Calculations on Pt5Zn2Ge in Pbam with r2SCAN yield a Fermi-level density of states of 0.16 per eV per atom.